{"compound": "InGa3As2Sb2", "space_group": "R3m", "system": "-3% biaxial strain parallel to (11-20)", "method": "HSE", "E_strain [meV/atom]": 19.76, "mean in-plane normal stress in the tension-positive convention [GPa]": -3.818}
{"compound": "MgCd3S3Se", "space_group": "P3m1", "system": "+2.4% biaxial strain parallel to (0001)", "method": "WC", "E_strain [meV/atom]": 7.762, "mean in-plane normal stress in the tension-positive convention [GPa]": 1.995}
{"compound": "PbS2", "space_group": "I4/mcm", "system": "+3.6% uniaxial strain along [100]", "method": "r2SCAN+SOC", "E_strain [meV/atom]": 3.083, "uniaxial stress (tension positive) [GPa]": 1.176}
{"compound": "hexagonal InGaO3", "space_group": "P63/mmc", "system": "+1.6% biaxial strain in the (11-20) plane, other dimensions held", "method": "r²SCAN", "E_strain [meV/atom]": 7.179, "mean in-plane normal stress in the tension-positive convention [GPa]": 6.455}
{"compound": "RuNi3Si8", "space_group": "Pm-3m", "system": "+0.8% biaxial strain in the (001) plane", "method": "MACE-MPA-0 (machine-learned potential)", "E_strain [meV/atom]": 0.707, "mean in-plane normal stress in the tension-positive convention [GPa]": 1.038}
{"compound": "SbNTe", "space_group": "P21/c", "system": "+3% biaxial strain in the (001) plane, other dimensions held", "method": "rVV10", "E_strain [meV/atom]": 2.424, "mean in-plane normal stress in the tension-positive convention [GPa]": 0.368}
{"compound": "In2AlP2As", "space_group": "P3m1", "system": "(0001) biaxial strain, ε_∥ = +1%, ε_⊥ = 0", "method": "N12", "E_strain [meV/atom]": 2.495, "mean in-plane normal stress in the tension-positive convention [GPa]": 1.687}
{"compound": "L12 Pd3Sn", "space_group": "Pm-3m", "system": "-0.75% biaxial strain parallel to (111)", "method": "SG4", "E_strain [meV/atom]": 1.736, "mean in-plane normal stress in the tension-positive convention [GPa]": -2.454}
{"compound": "K4SeSO6", "space_group": "P3m1", "system": "-3% biaxial strain in the (0001) plane", "method": "MS0", "E_strain [meV/atom]": 7.516, "mean in-plane normal stress in the tension-positive convention [GPa]": -1.966}
{"compound": "zinc-blende CdS", "space_group": "F-43m", "system": "+1.5% shear strain between [110] and [001]", "method": "GGA-PBEsol", "E_strain [meV/atom]": 0.456, "shearing stress (τ) [GPa]": 0.392}
{"compound": "SrW2O6", "space_group": "C2/m", "system": "-1% biaxial strain parallel to (001)", "method": "GGA-PBEsol", "E_strain [meV/atom]": 2.577, "mean in-plane normal stress in the tension-positive convention [GPa]": -2.962}
{"compound": "InTaSe4", "space_group": "P2/c", "system": "uniaxial [100] strain of +2%", "method": "r²SCAN", "E_strain [meV/atom]": 1.651, "uniaxial stress (tension positive) [GPa]": 1.091, "average DOS within approximately ±0.4 eV of the Fermi level [states/eV per atom]": 0.127}
{"compound": "Ba3PtO4", "space_group": "I4/mmm", "system": "+1% biaxial strain in the (001) plane", "method": "r²SCAN", "E_strain [meV/atom]": 3.403, "mean in-plane normal stress in the tension-positive convention [GPa]": 2.951}
{"compound": "Zn3S2Te", "space_group": "I-4m2", "system": "uniaxial [001] strain of -0.5%", "method": "Stillinger-Weber (force field)", "E_strain [meV/atom]": 0.110, "uniaxial stress (tension positive) [GPa]": -0.304}
{"compound": "CdHgZn2S4", "space_group": "R3m", "system": "-3% uniaxial strain along [11-20]", "method": "LDA", "E_strain [meV/atom]": 4.111, "uniaxial stress (tension positive) [GPa]": -2.031}
{"compound": "Al4N3P", "space_group": "Cm", "system": "+1.5% shear strain between [010] and [100]", "method": "PET-OMat-S (machine-learned potential)", "E_strain [meV/atom]": 0.839, "shearing stress (τ) [GPa]": 1.324}
{"compound": "MgZn2O3", "space_group": "I-4m2", "system": "-2% biaxial strain in the (001) plane", "method": "PET-OMat-S (machine-learned potential)", "E_strain [meV/atom]": 3.613, "mean in-plane normal stress in the tension-positive convention [GPa]": -2.393}
{"compound": "BSeCl", "space_group": "Amm2", "system": "+2% strain along the [010] axis, no transverse cell relaxation", "method": "r2SCAN+D3(BJ)", "E_strain [meV/atom]": 0.421, "uniaxial stress (tension positive) [GPa]": 0.266}
{"compound": "Li4HF3", "space_group": "Pm-3m", "system": "+0.75% [110]/[001] shear strain", "method": "r²SCAN", "E_strain [meV/atom]": 0.088, "shearing stress (τ) [GPa]": 0.471}
{"compound": "Ca3MgO4", "space_group": "Cmmm", "system": "-0.8% uniaxial strain along [001]", "method": "BEEF-vdW", "E_strain [meV/atom]": 0.527, "uniaxial stress (tension positive) [GPa]": -1.432}
{"compound": "ScAl2N3", "space_group": "I-4m2", "system": "+2% strain along the [001] axis, no transverse cell relaxation", "method": "WC", "E_strain [meV/atom]": 3.602, "uniaxial stress (tension positive) [GPa]": 4.857}
{"compound": "strontium scandate (SrSc2O4)", "space_group": "Ama2", "system": "+0.5% biaxial strain parallel to (010)", "method": "GGA-PBEsol", "E_strain [meV/atom]": 0.250, "mean in-plane normal stress in the tension-positive convention [GPa]": 0.480}
{"compound": "2H-silicon carbide", "system": "+0.75% biaxial strain parallel to (11-20)", "method": "GGA-PBEsol", "E_strain [meV/atom]": 1.664, "mean in-plane normal stress in the tension-positive convention [GPa]": 4.071}
{"compound": "MgHg4Se4Te", "space_group": "I-4m2", "system": "+3.6% biaxial strain in the (001) plane", "method": "WC", "E_strain [meV/atom]": 7.636, "mean in-plane normal stress in the tension-positive convention [GPa]": 1.102}